Calculated properties

## Ga2BP3 (P3m1, no. 156), -0.75% biaxial strain in the (0001) plane
DFT-PBEsol results
energy relative to the unstrained cell: 1.365 meV/atom
mean in-plane stress, positive in tension: -1.678 GPa

## Bi3InS6 (R3m, no. 160), +4.5% biaxial strain in the (0001) plane, other dimensions held
r2SCAN+D3(BJ) results
energy relative to the unstrained cell: 37.64 meV/atom
mean in-plane stress, positive in tension: 4.854 GPa

## Hf2Zr2S3Se5 (P3m1), +3% biaxial strain in the (0001) plane
rev-vdW-DF2 results
energy relative to the unstrained cell: 18.95 meV/atom
mean in-plane stress, positive in tension: 4.032 GPa

## Cs2SeF2Cl4 (I4/mmm), +2.25% uniaxial strain along [110]
DFT (LDA) results
energy relative to the unstrained cell: 0.820 meV/atom
uniaxial stress, positive in tension: 0.501 GPa

## Cd2Hg2ZnS5 (R3m, no. 160), +1.5% biaxial strain in the (0001) plane, other dimensions held
r2SCAN+D4 results
energy relative to the unstrained cell: 4.546 meV/atom
mean in-plane stress, positive in tension: 1.955 GPa

## Ba2Cu2STeSe (Cm, no. 8), +1% biaxial strain in the (001) plane
DFT-PBEsol results
energy relative to the unstrained cell: 1.109 meV/atom
mean in-plane stress, positive in tension: 0.698 GPa

## YScAu2Ge2 (P3m1, no. 156), -0.8% biaxial strain in the (0001) plane
PET-OMat-S (machine-learned potential) results
energy relative to the unstrained cell: 1.760 meV/atom
mean in-plane stress, positive in tension: -1.797 GPa

## Al2CO (I-42d, no. 122), +2% uniaxial strain along [100]
DFT-r2SCAN results
energy relative to the unstrained cell: 1.432 meV/atom
uniaxial stress, positive in tension: 2.196 GPa

## SiO2 (Ibam, no. 72), -3.6% uniaxial strain along [100]
DFT-r2SCAN results
energy relative to the unstrained cell: 3.159 meV/atom
uniaxial stress, positive in tension: -2.336 GPa

## Sn2Ge2STe3 (R3m, no. 160), +3% biaxial strain in the (0001) plane, other dimensions held
PET-OMat-S (machine-learned potential) results
energy relative to the unstrained cell: 13.09 meV/atom
mean in-plane stress, positive in tension: 2.279 GPa

## AlB3P2As2 (P3m1, no. 156), -1% biaxial strain in the (0001) plane
GFN1-xTB (tight binding) results
energy relative to the unstrained cell: 2.711 meV/atom
mean in-plane stress, positive in tension: -2.953 GPa

## CaTiF6 (Fm-3m, no. 225), +2% uniaxial strain along [110]
DFT-r2SCAN results
energy relative to the unstrained cell: 0.752 meV/atom
uniaxial stress, positive in tension: 0.706 GPa

## CdGaAlSSe3 (P1, no. 1), -2% biaxial strain in the (001) plane
SevenNet-0 (machine-learned potential) results
energy relative to the unstrained cell: 2.581 meV/atom
mean in-plane stress, positive in tension: -0.816 GPa

## Ga2Al3N5 (I4/mmm), +2.4% shear strain between [110] and [001]
DFT-r2SCAN results
energy relative to the unstrained cell: 4.516 meV/atom
shear stress: 6.877 GPa

## MgHg5Se4Te2 (P3m1), -2% biaxial strain in the (0001) plane
DFT-PBEsol results
energy relative to the unstrained cell: 5.962 meV/atom
mean in-plane stress, positive in tension: -1.583 GPa

## fcc Cu, +1.5% biaxial strain in the (110) plane, other dimensions held
GFN1-xTB (tight binding) results
energy relative to the unstrained cell: 3.039 meV/atom
mean in-plane stress, positive in tension: 2.149 GPa

## CaMgPH (R-3m, no. 166), +1% biaxial strain in the (11-20) plane
DFT-r2SCAN results
energy relative to the unstrained cell: 1.242 meV/atom
mean in-plane stress, positive in tension: 1.058 GPa

## hexagonal-diamond Ge, +2.4% biaxial strain in the (0001) plane, other dimensions held
MS-PBEl results
energy relative to the unstrained cell: 18.46 meV/atom
mean in-plane stress, positive in tension: 4.882 GPa

## Hf2SnS2Se4 (P3m1, no. 156), -1.5% biaxial strain in the (0001) plane
optB86b-vdW results
energy relative to the unstrained cell: 5.207 meV/atom
mean in-plane stress, positive in tension: -2.278 GPa

## BaSrAg4Ge2Si2 (Amm2, no. 38), +4.5% biaxial strain in the (001) plane
DFT-r2SCAN results
remark: doubtful
energy relative to the unstrained cell: 26.92 meV/atom

## BaGa (R-3m, no. 166), +3% uniaxial strain along [11-20], other dimensions held
DFT-HSE06 results
energy relative to the unstrained cell: 5.136 meV/atom
uniaxial stress, positive in tension: 1.577 GPa

## PbCdSn2Se4 (P2/m, no. 10), +1.5% uniaxial strain along [100]
r2SCAN+SOC results
energy relative to the unstrained cell: 0.993 meV/atom
uniaxial stress, positive in tension: 0.795 GPa

## Sr2OI2 (Ibam), +1% biaxial strain in the (100) plane
r2SCAN+D4 results
energy relative to the unstrained cell: 0.813 meV/atom
mean in-plane stress, positive in tension: 0.409 GPa

## In2GaAlP4 (Pm, no. 6), -1% uniaxial strain along [010]
PET-OMAD-S (machine-learned potential) results
energy relative to the unstrained cell: 0.671 meV/atom
uniaxial stress, positive in tension: -0.935 GPa

## Rb2LiBi (Cmcm, no. 63), -1% biaxial strain in the (001) plane
r2SCAN+SOC results
energy relative to the unstrained cell: 0.623 meV/atom
mean in-plane stress, positive in tension: -0.244 GPa

## CaB2SiO6 (R-3), +1% biaxial strain in the (11-20) plane
DFT-r2SCAN results
energy relative to the unstrained cell: 1.786 meV/atom
mean in-plane stress, positive in tension: 2.989 GPa

## orthorhombic AgAlO2, +4.5% uniaxial strain along [001], other dimensions held
DFT-r2SCAN results
energy relative to the unstrained cell: 15.63 meV/atom
uniaxial stress, positive in tension: 8.645 GPa

## RaSrSTe (R3m, no. 160), +1% uniaxial strain along [0001]
DFT-PBEsol results
energy relative to the unstrained cell: 0.457 meV/atom
uniaxial stress, positive in tension: 0.426 GPa

## BaAgAuF6 (C2, no. 5), +6.75% shear strain between [001] and [010]
vdW-DF3-opt1 results
energy relative to the unstrained cell: 0.495 meV/atom
shear stress: 0.151 GPa

## HgZn4Se2Te3 (R3m), +2.4% uniaxial strain along [11-20]
DFT-r2SCAN results
energy relative to the unstrained cell: 2.847 meV/atom
uniaxial stress, positive in tension: 1.366 GPa

## C (Fd-3m, no. 227), -1% uniaxial strain along [110]
DFT-PBEsol results
energy relative to the unstrained cell: 2.652 meV/atom
uniaxial stress, positive in tension: -12.02 GPa

## ordered Ga0.5Al0.5N (Pmc21, no. 26), -3% biaxial strain in the (001) plane, other dimensions held
DFT-PBEsol results
energy relative to the unstrained cell: 33.51 meV/atom
mean in-plane stress, positive in tension: -16.81 GPa